Simulation summary

With DFT (PBEsol), we obtain for the band of the Si-O stretch of OH bonded to Si (mixed with the motion of the slab's own bonds; the highest in wavenumber of 3 such; one mode per cell) at the reacting site after the step O-H* + Si(nPr)(OMe)3 → O-Si(OMe)3* + C3H8 on α-cristobalite SiO2(101) with 4.9 single silanols per nm² (1.6 nm² cell) (remark: such values missed their lab check in r2SCAN+rVV10; the product may have lower forms) a vibrational frequency in the harmonic approximation of 1003 cm-1.